Computed values

Y₃Mg₂C (#65) by r2SCAN meta-GGA => closest Y–C contact distance 2.46 Å, NN Mg–Mg separation 2.99 Å
Ti3Fe2Ni (P4/mmm) by r2SCAN meta-GGA => closest Ti–Fe contact distance 2.54 Å, closest Ti–Ni contact distance 2.61 Å
C2H3Cl3 (P21/c) by r2SCAN+rVV10 => closest C–H contact distance 1.09 Å, closest C–Cl contact distance 1.78 Å
Cm₂SBr₄ (#15) by r2SCAN+rVV10 => nearest-neighbour distance d(Cm–S) 2.80 Å, nearest-neighbour distance d(Cm–Br) 2.92 Å
Bi₄V₂O₁₁ (#1) by r2SCAN meta-GGA => closest V–O contact distance 1.62 Å, closest Bi–O contact distance 2.16 Å
Pb2YNpO6 (P21/c) by r2SCAN+U => closest Np–O contact distance 2.04 Å, closest Y–O contact distance 2.24 Å, closest Pb–O contact distance 2.38 Å
Pd₆CuBi (#123) by r2SCAN meta-GGA => closest Pd–Cu contact distance 2.70 Å, NN Pd–Pd separation 2.70 Å, closest Pd–Bi contact distance 2.85 Å
CsTl₂U₃Se₈ (#8) by r2SCAN+rVV10 => closest U–Se contact distance 2.77 Å, closest Tl–Se contact distance 3.00 Å, closest Cs–Se contact distance 3.43 Å
YSc₂S (#160) by r2SCAN meta-GGA => closest Sc–S contact distance 2.54 Å, closest Y–Sc contact distance 3.49 Å
Ag₂IrCl₂F₄ (#2) by r2SCAN meta-GGA => closest Ir–F contact distance 1.93 Å, closest Ir–Cl contact distance 2.33 Å, closest Ag–F contact distance 2.40 Å
Eu(OH)At (Pnma) by r2SCAN meta-GGA => closest O–H contact distance 0.97 Å, closest Eu–O contact distance 2.44 Å, closest H–At contact distance 3.11 Å
Sr₂P₂TeO₉ (#2) by r2SCAN meta-GGA => closest P–O contact distance 1.51 Å, closest Te–O contact distance 1.94 Å, closest Sr–O contact distance 2.53 Å
BiZnF₅ (#15) by r2SCAN meta-GGA => closest Zn–F contact distance 1.96 Å, closest Bi–F contact distance 2.22 Å
Cs₂MnI₂Cl₂ (#12) by r2SCAN+U+rVV10 => closest Mn–Cl contact distance 2.36 Å, closest Mn–I contact distance 3.12 Å, closest Cs–Cl contact distance 3.33 Å
SrRhCu (#74) by r2SCAN meta-GGA => NN Cu–Cu separation 2.64 Å, closest Rh–Cu contact distance 2.69 Å, closest Sr–Rh contact distance 3.13 Å
Ca₂ScGaSe₅ (#36) by r2SCAN meta-GGA => closest Ga–Se contact distance 2.33 Å, closest Sc–Se contact distance 2.63 Å, closest Ca–Se contact distance 2.96 Å
FeF₃ (#12) by r2SCAN+U+rVV10 => closest Fe–F contact distance 1.94 Å
PaNI (#166) by r2SCAN+rVV10 => closest Pa–N contact distance 2.24 Å, closest Pa–I contact distance 3.25 Å
Zr₂Pt₂Bi (#127) by r2SCAN meta-GGA => NN Pt–Pt separation 2.81 Å, closest Zr–Pt contact distance 2.84 Å, closest Pt–Bi contact distance 3.05 Å
PdPtGe₂ (#31) by r2SCAN meta-GGA => closest Pd–Ge contact distance 2.48 Å, closest Pt–Ge contact distance 2.49 Å
BaCu₃Al₂ (#63) by r2SCAN meta-GGA => closest Cu–Al contact distance 2.52 Å, closest Ba–Cu contact distance 3.25 Å
NiAlSi (#62) by r2SCAN meta-GGA => closest Ni–Si contact distance 2.31 Å, closest Ni–Al contact distance 2.37 Å
ScCoRhIn (F-43m) by r2SCAN meta-GGA => closest Co–In contact distance 2.75 Å, closest Sc–Co contact distance 2.75 Å, closest Sc–Rh contact distance 2.75 Å
Co₂S₃ (#163) by r2SCAN meta-GGA => closest Co–S contact distance 2.24 Å
La₂Ni₃ZnSn₄ (#115) by r2SCAN meta-GGA => closest Ni–Sn contact distance 2.53 Å, closest Zn–Sn contact distance 2.65 Å, closest La–Sn contact distance 3.36 Å
WRhPt4 (Pmmm) by r2SCAN meta-GGA => NN Pt–Pt separation 2.68 Å, closest W–Pt contact distance 2.74 Å, NN Rh–Rh separation 2.77 Å
MgAg₃Ga₂ (#65) by r2SCAN meta-GGA => NN Ga–Ga separation 2.78 Å, closest Ag–Ga contact distance 2.86 Å, NN Ag–Ag separation 2.88 Å, closest Mg–Ag contact distance 2.89 Å
ScAuAs₂ (#129) by r2SCAN meta-GGA => NN As–As separation 2.74 Å, NN Au–Au separation 2.74 Å, closest Au–As contact distance 2.81 Å, closest Sc–As contact distance 2.83 Å
Y₃Pd₂Ag (#65) by r2SCAN meta-GGA => closest Y–Pd contact distance 3.03 Å, closest Y–Ag contact distance 3.07 Å
La₈CuAl₂ (#12) by r2SCAN meta-GGA => closest La–Cu contact distance 3.06 Å, closest La–Al contact distance 3.23 Å
Ca3RhIn (Fmmm) by r2SCAN meta-GGA => NN In–In separation 2.80 Å, closest Ca–Rh contact distance 2.88 Å
SrAgIn₂ (#166) by r2SCAN meta-GGA => closest Ag–In contact distance 2.84 Å, closest Sr–In contact distance 3.47 Å